At the r2SCAN on HSE06 geometries level, a pair made of a substitutional calcium impurity at the aluminum site and a substitutional magnesium impurity at the aluminum site in sapphire (Al2O3) (charge -1, spin 1/2, about C1 symmetry, nucleus: Al with 6 O at 1.85 to 1.98 Å, 2.8 Å from the atom with the most spin) shows a ²⁷Al quadrupolar coupling constant of -2.14 MHz and a site spin magnetisation (Voronoi-cell integration) of -0.004 electrons.
At the LDA level, SrHfO3 perovskite (2 In_Hf + 1 O vacancy per 8 f.u.) (lowest-energy configuration found, zero stress, space group Pm, pseudocubic axes a ≤ b ≤ c, single-domain response at 0 K and constant strain) (remark: not checked against measurements) shows a differential permittivity along a averaged over fields from −1 to +1 MV/cm of 25.8, an induced polarization along the a axis at E = 1 MV/cm of 2.20 μC cm⁻² and an energy-storage density W at E = 1 MV/cm (E ∥ a) of 1.10 J/cm³.
According to LAK on r2SCAN geometries, an O atom (bonded to 2 Ga and 2 Zn; to 1 Ga and 2 Zn without the defect; 2.61 Å from the defect) at interstitial H (charge -1; as H on metal; nearest metals Zn at 1.7 Å, Ga at 1.7 Å, Zn at 2.7 Å, Zn at 3.0 Å and Zn at 3.1 Å) in amorphous Ga-Zn-O with Ga:Zn = 1:2 (remark: such values missed their lab check; a learned potential made the glass; usually not the lowest form at this charge) has a nuclear quadrupole coupling constant C_Q of ¹⁷O of 0.83 MHz.
At the ωB97M-V/C-PCM//B3LYP-D4 with no outer waters and a literature proton hydration energy level, the ionization of the monoanion [TeO2(OH)]⁻ to the dianion [TeO3]²⁻ and H⁺ in aqueous media (remark: the same calculation in ωB97M-V/SMD missed its lab check) shows a pK_a at 25 °C of 21.6.
According to HSE06 on r2SCAN geometries, a Zn atom (bonded to 4 O at 1.91 to 2.13 Å) in amorphous Ga-Zn-O with Ga:Zn = 2:1 (quenched, defect-free, sample ID 6) (remark: such values missed their lab check; a learned potential made the glass; the sign means little, as η is near 1) has a ⁶⁷Zn quadrupole coupling C_Q (eQV_zz/h) of -34.0 MHz.
At the r2SCAN+rVV10 level, an (010)-oriented 180° domain boundary in polar orthorhombic Hf0.944Y0.028Nb0.028O2, space group Pca2_1 (continuous tetragonal order, polar layers lined up across the wall, single disorder realization, 216 sites) shows an average length of the bonds formed by Hf within a ferroelectric domain of 2.145 Å, an average length of the bonds formed by Y within a ferroelectric domain of 2.270 Å, an average length of the bonds formed by Nb within a ferroelectric domain of 2.072 Å and a mean bond length dav of Hf in the domain-wall layer of 2.150 Å.
According to r2SCAN+rVV10, pyridine adsorbed on α-cristobalite SiO2(101) with 4.9 Si-H per nm² (0.61 intact molecules per nm²) has an E_def,surf of 0.01 eV, an adsorbate deformation energy of 0.00 eV, an interaction term of the adsorption energy, with adsorbate and surface in their deformed geometries of -0.36 eV and a dispersion component of the adsorption energy from the nonlocal correlation functional of -0.22 eV.
At the r2SCAN+rVV10 on rescaled r2SCAN geometries level, B bound to the Ti vacancy in AlTi2N in No. 194 (remark: not checked against measurements) shows a log₁₀(N_vac/N_host) for a trapped B fraction of 0.5 at T = 100 °C of -6.3, a log₁₀(N_vac/N_host) for a trapped B fraction of 0.5 at T = 400 °C of -4.2 and a log₁₀(N_vac/N_host) for a trapped B fraction of 0.5 at T = 800 °C of -3.2.
At the TASK on r2SCAN geometries level, sulfur-doped AlP (F-43m) with a dopant concentration of 3.8×10²⁰ atoms/cm³ (1.56% of the phosphorus replaced) (periodic neutral impurities, r2SCAN lattice of the undoped host, spin-orbit coupling neglected) (remark: the same calculation in HSE06 missed its lab check) shows an EF relative to the VB edge of 2.706 eV, an electron effective mass from the plasma frequency of 0.371 m₀ and a ħω_p of 1.19 eV.
At the r2SCAN molecular dynamics level, one impact of a neutral 50 eV Ar atom on H-passivated Si(111) (one H per top Si) after 5.2 per nm² of H-to-Cl exchange (incidence: normal, impact parameters: 1.16 Å (Cl, 2.0 Å above origin) and 1.16 Å (Si, 0.1 Å below origin), slab temperature: 0 K, depth origin: topmost host atom, positive downward) (remark: one trajectory, not a mean) shows a rise in potential energy 23.3 fs into the simulation of 9.29 eV, a rise in potential energy 28.7 fs into the simulation of 4.74 eV, a rise in potential energy 77.5 fs into the simulation of 26.03 eV, a rise in potential energy 195.4 fs into the simulation of 30.64 eV, a rise in potential energy 332.3 fs into the simulation of 28.04 eV and a rise in potential energy 443.6 fs into the simulation of 27.42 eV.
According to ωB97M-V//ωB97X-D3(BJ), gaseous Sc(OEt)3 (name: triethoxoscandium) has an energy change of the cation on relaxation from the neutral geometry of -0.58 eV and an energy of the optimised anion relative to the vertically formed anion of -0.12 eV.
According to r2SCAN+rVV10//rev-vdW-DF2, the reaction Cu(hfac)2(g) + 21/4 O3(g) → Cu(s) + 5/2 CF4(g) + 7/4 CO2(g) + 23/4 CO(g) + 21/4 O2(g) + 2 HF(g) (hfac: hexafluoroacetylacetonate) (remark: this method missed its lab check, putting depositions too far uphill) has an E_elec(products) − E_elec(reactants) of -16.39 eV, a reaction free energy at 200 °C with each gas at 1 bar of -24.99 eV, a reaction free energy at 300 °C with each gas at 1 bar of -26.67 eV and a reaction free energy at 400 °C with each gas at 1 bar of -28.33 eV.
At the r2SCAN level, Ge at the [1-210](20-21) STGB in hcp Ru (tilt axis [1-210], boundary plane (20-21)) (solute swapped for a Ru atom 2.4 Å from the plane of the boundary, one per 0.72 nm² of boundary area) (remark: this method missed its lab check) shows a segregation energy from substitutional solution in bulk ruthenium (negative when the solute is bound) of -0.07 eV.
According to r2SCAN, Y substituting for Ti in amorphous Ti38B25N37 (average over sites) (remark: not checked against measurements; a learned potential made the glass; only 2 sites gave a value; sites were chosen for an easy hop of the host's atom) has a binding energy of the solute–V_Ti pair at neighbouring sites (positive = bound) of 0.81 eV and an activation energy of the vacancy hop relative to that of Ti itself (difference in barriers minus vacancy binding) of -1.59 eV.
At the PBEsol level, an ordered alloy with Mg on 1 of 16 W sites in W in Im-3m (neutral W15Mg cell of symmetry Pm-3m) shows a mean a-axis lattice parameter in terms of the host cell of 3.154 Å.
At the TASK on r2SCAN geometries level, MgZnO2 in space group Pmc2₁ doped to 2.6×10²¹ cm⁻³ with Sb on the Zn sublattice (12.5% of sites) (chemically ordered alloy, supercell of neutral dopants, lattice constants from undoped r2SCAN, m dopant site, SOC not included) (remark: not checked against measurements; the host is distorted throughout the cell; another form is close in energy, and other methods may prefer it) shows a calculated average energy of the next-to-lowest majority-spin dopant-induced band in the gap, from the valence band edge of 3.31 eV, a calculated lower band edge of the next-to-lowest majority-spin impurity band in the gap, above EV of 3.09 eV, a calculated E_top of the second-lowest majority-spin gap impurity band, referenced to EV of 3.44 eV, a filling of the second-lowest majority-spin dopant-induced band in the gap of 100 %, a Sb character of the second-lowest majority-spin impurity band in the band gap of 52 % and a projected weight on the antimony dopant's neighbours of the second-lowest majority-spin impurity band in the band gap of 31 %.
According to r2SCAN+rVV10, HF/SnO2(110) (rutile, 4.7 molecules nm⁻² adsorbed on the clean surface) (in-plane supercell area: 1.29 nm2) (remark: sensitive to the slab's thickness) has an avg. Bader partial charge prior to modification, surface O binding 1 added H of -1.22 e, a mean Bader charge of surface O bonded to 1 added H, after modification of -1.26 e, an initial mean bond distance to back-bonded Sn neighbors, intact bonds, for surface O that takes up 1 added H of 1.978 Å and an average backbond length to Sn after the modification for surface O bound to 1 of the added H (intact backbonds only) of 2.098 Å.
According to RPBE//r2SCAN+rVV10, the reaction Ge-H* + AlCl3 → Ge-AlCl2* + HCl (ligand exchange on a hydrogen-ended surface) on Ge(100)-2×1 with both atoms of every dimer capped by a single H (1.28 nm² simulation cell) (remark: not checked against measurements; other bonds change too) has a ΔE_rxn from the separated reactants to the separated products of 0.92 eV, an energy of reaction from isolated reactants to adsorbed products, before any product desorbs of 0.81 eV and a desorption energy of the gas-phase product of 0.11 eV.
At the r2SCAN level, a-GaSnZnO_x (Ga:Sn:Zn = 1:2:4) (remark: a learned potential made the glass; this method missed its lab check) shows a density of 5.86 g/cm³.
According to r2SCAN-D4/SMD//B3LYP-D4, the solution-phase reaction HF + GeF(OH)2(GeH3) → GeH4 + GeF2(OH)2 (solvent: water) (undissociated species, c = 1 mol/L, pure H2O as implicit solvent only) (remark: checked against only a few measurements; the continuum hydrates HF too weakly) has a change in Gibbs energy on reaction at 25 °C of -18.3 kJ mol⁻¹.
According to RPBE on r2SCAN geometries, V on Ti's site in TiSi2 in Cmcm (rich limits set by the pure elements or spontaneous vacancies, ignoring other compounds) (remark: not checked against measurements) has a solution energy of V under Ti-rich conditions, relative to bulk V of 0.66 eV and a solution energy of V under Si-rich conditions, relative to bulk V of -0.72 eV.
According to RPBE ΔSCF on r2SCAN+rVV10 geometries, a C atom (bonded to 2 C and N, and to Ta of the surface) of intact adsorbed aniline on pristine tantalum (110) substrate (adsorbed at an areal density of 0.81/nm²) (remark: not checked against measurements) has a core-level C 1s binding-energy shift (relative to C bonded to N and 2 C in gaseous aniline, after adding the adsorbate-free surface's work function) of -0.54 eV.
At the r2SCAN-D4/SMD//B3LYP-D4 level, the aqueous cleavage of the Si-O bond of Si-OH at a corner of the cage Si4O6, whose other corners bear H (a cluster model of SiO2) by H3PO4 (3 additional explicit water molecules, 1 M etchant, associative mechanism) (remark: this method missed its lab check) shows a Gibbs free energy of the reactant complex relative to the separated reactants at 25 °C of 3.9 kJ mol⁻¹ and a Gibbs free energy of the first transition state (Si-O bond formation) relative to the separated reactants at 25 °C of 36.9 kJ mol⁻¹.
At the optB88-vdW//rev-vdW-DF2 level, WO2* dissociation to WO* + O* over O-precovered (12.1 nm⁻²), Si-terminated tetragonal WSi2(112) (periodic surface cell of 1.24 square nanometres) (remark: the same calculation in rev-vdW-DF2 missed its lab check on clean surfaces' barriers; the surface itself rearranges; the layer rearranges into a higher form than its reference, and a lower one may exist; an adsorbed state may be short-lived; may include a further rebuilding of the surface; no saddle, and the path may rise further) shows a proposed-path barrier height above the adsorbed initial state of 2.13 eV.
According to LC-ωPBE-D3(BJ)/SMD//B3LYP-D4, the reaction of HCl with Al(OH)2(H2O)–AsH2 (model compound for AlAs) that cleaves the Al–As linkage in aqueous solution (3 additional explicit water molecules, 1 M preassociated etchant, direct pathway without adduct formation) (remark: this method missed its lab check; includes the metal's uptake of water; the metal may hold too few waters) has a Gibbs free energy of the reactant complex relative to the separated reactants at 25 °C of -25.1 kJ mol⁻¹, a relative Gibbs free energy of transition state 1 (H transfer, 25 °C, separated reactants = 0) of 10.8 kJ mol⁻¹, a Gibbs free energy of the intermediate (bond intact, no new ligand other than water on the metal) relative to the separated reactants at 25 °C of -65.2 kJ mol⁻¹, a G(TS2) − G(separated reactants), Al–Cl forming, Al–As breaking, 25 °C of -36.7 kJ mol⁻¹ and a free energy of the product complex with respect to the isolated reactants at 25 °C of -97.3 kJ mol⁻¹.
According to DD-PBE0 on HSE06 geometries, a pair made of magnesium at a substitutional site and interstitial carbon in C in No. 227 (charge -1, spin 1/2, about Cs symmetry, nucleus: C with 3 C at 1.34 to 1.41 Å, part of the defect and with the most spin) has an isotropic ¹³C hyperfine coupling constant of 77.4 MHz, an axial component b of the carbon-13 hyperfine tensor (A∥ = a + 2b) of 79.1 MHz and a site spin magnetisation (Voronoi-cell integration) of 0.652 electrons.
At the rev-vdW-DF2 level, an ordered monolayer of the thiol C8H18S (R-SH → RS* + ½ H2, R = octyl) on bare (100)-oriented ZrN surface (coverage 3.82 molecules nm⁻², 2 per surface cell) (remark: this kind of calculation missed its lab check; such tilts were far too large) shows a mean polar angle of the tail axes w.r.t. the surface normal of 49.5 deg.
At the rev-vdW-DF2 level, CH3C(CH)OH(ads) on Ir(100) (remark: this method missed its lab check) shows a formation energy w.r.t. CH4(g) + H2O(g) + H2(g) of 1.83 eV.
At the r2SCAN level, a Zn atom (bonded to 5 O; 2.58 Å from the defect) at interstitial H (charge -1; as a hydroxyl; nearest metals In at 2.3 Å, In at 2.5 Å, Zn at 2.5 Å, Zn at 2.6 Å and Zn at 2.7 Å) in a-In–Ga–Zn–O with cation ratio In:Ga:Zn = 2:1:3 (remark: such values missed their lab check; a learned potential made the glass; metals trap two of the electrons, and in HSE06 such forms are almost never as stable as charge +1; the sign means little, as η is near 1) shows a ⁶⁷Zn quadrupole coupling C_Q (eQV_zz/h) of 21.5 MHz and an asymmetry parameter η of the electric field gradient tensor of 0.92.
At the PBEsol level, HfO2 (monoclinic, P21/c) with anion-site fractions of 3.12% N and 3.12% H (unstrained Hf32O60N2H2 supercell) shows an average low-frequency dielectric constant at constant strain of 18.0, a smallest principal value of εr^S (static) of 15.3, an intermediate principal low-frequency dielectric constant at constant strain, ionic plus electronic of 18.9 and a largest principal static dielectric constant at fixed strain of 19.9.
According to r2SCAN ΔSCF on r2SCAN+rVV10 geometries, an F atom (bonded to Ga of the surface; F-surface Ga 1.78 Å) of reacted SF6 (split into F3S (on N), F (on N) and 2 × F (on Ga)) on GaN(10-10) (clean surface) (adsorbed at an areal density of 1.01/nm²) (remark: not checked against measurements; other products may be lower) has a F 1s BE shift (reference: F attached to S in SF6 vapor) of -6.25 eV, a F 1s CLS in the initial-state approximation, relative to F bonded to S in isolated SF6 molecules of -3.77 eV and a F 1s core-level shift minus its initial-state part, relative to F bonded to S in gas-phase SF6 of -2.48 eV.
At the RPBE on rescaled rev-vdW-DF2 geometries level, a subsurface S interstitial in RuAl(110) (Al/Ru termination) (S coverage of 1.3 atoms/nm², most favorable site 2.15 to 4.3 Å beneath the surface) (remark: the same calculation in rev-vdW-DF2 missed its lab check on pure metals; metastable, as a structure with a displaced host atom lies lower) shows a sulfur absorption energy from H2S gas with release of H2 gas (positive = endothermic) of 2.67 eV and an energy relative to the adsorbed state S* of 4.42 eV.